Calculated properties

GaAlNSb in Cc, (010) surface, 11.2 Å film by HSE06 → computed electronic band gap 1.21 eV
Mg4Pd6SnPb in C2/m by HSE06 → computed electronic band gap 0.00 eV
Mo3Ta3V2(010) slab in Immm, 6.7 Å film by HSE06 → computed electronic band gap 0.00 eV
O2Ru(100) slab in C2/m, 13.8 Å film by PBEsol → computed electronic band gap 0.00 eV [measured: bulk O2Ru (rutile, P42/mnm): band gap 0 eV (metallic, no gap)]
SrCa3MgIn3 in R3m by PBEsol → computed electronic band gap 0.00 eV
Al2Rh3W, (101) thin film, about 11 Å thick ({301} on the underlying tetragonal axes) by r²SCAN → computed electronic band gap 0.00 eV
NaPb2RbSb2 in Cm by HSE06 → computed electronic band gap 0.40 eV
Zn2SnSiN4 in Pmn21, (110) surface, 8.4 Å film by HSE06 → computed electronic band gap 1.83 eV
Cu2Mg3Rh, (110) thin film, about 9 Å thick by WC → computed electronic band gap 0.00 eV
CsCaBr3 in Cmcm by mTASK → computed electronic band gap 7.07 eV
Co2NbTa2W in Fmm2 by AM05 → computed electronic band gap 0.00 eV
Hf2InN(11-20) slab in R3m, 4.8 Å film by PBEsol → computed electronic band gap 0.00 eV
As2CaHgSr(010) slab in Cmc21, 17.0 Å film by HSE06 → computed electronic band gap 0.71 eV
Ba2InZn, (110) thin film, about 14 Å thick by HSE03 → computed electronic band gap 0.00 eV
Sn3S4Se2 in C2/m by r²SCAN+D3(BJ) → computed electronic band gap 1.20 eV
GeI2La2 in P-3m1, isolated sheet, 3 layers by HISS → computed electronic band gap 0.81 eV
Al3Ni2Pd(101) slab in P4/mmm, 11.1 Å film by LDA → computed electronic band gap 0.00 eV
AuInSn(110) slab in F-43m, 7.0 Å film by HSE06 → computed electronic band gap 0.00 eV
Hf2PtSe3Te3 in Cm, isolated sheet, 1 layer by HSE12s (remark: doubtful: the cells may differ in a second way, such as a distortion that only some of them made, so their differences needn't come from the stated change) → computed electronic band gap 0.88 eV
ordered Zr0.8Ti0.2C(110) slab in I4/mmm, 9.2 Å film by HSE06 → computed electronic band gap 0.00 eV
NiPt5(10-10) slab in P-62m, 4.1 Å film by HISS → computed electronic band gap 0.00 eV
TlO4Br in Pnma, (001) surface, 3.8 Å film by MS0 → computed electronic band gap 4.20 eV
Cu3NiPt(010) slab in Imm2, 5.3 Å film by HSE06 → computed electronic band gap 0.00 eV
Hf3Zr2S2Se8 in Cm, sheet, 2 layers by LDA → computed electronic band gap 0.53 eV
ScAuZnIn in F-43m, (110) surface, 9.4 Å film by optB88-vdW → computed electronic band gap 0.00 eV
AsCs2F6Rb in Fm-3m by HSE06 → computed electronic band gap 5.75 eV
Ni2Se3S in C2/m by HSE06+D3(BJ) → computed electronic band gap 0.00 eV
V2CdBr6 in C2/m, sheet, 2 layers by PBEsol+DMFT (remark: not the ground state) → computed electronic band gap 2.77 eV
Co6Fe4NiPd5 in P-1 by HISS → computed electronic band gap 0.00 eV
CeH2O6P2 in P-3m1, isolated sheet, 3 layers by HISS → computed electronic band gap 4.03 eV
CrF8Sc2(110) slab in C2/m, 10.2 Å film by PBEsol+DMFT → computed electronic band gap 2.99 eV
AsNaRb2 in Cmcm by HSE06 → computed electronic band gap 0.69 eV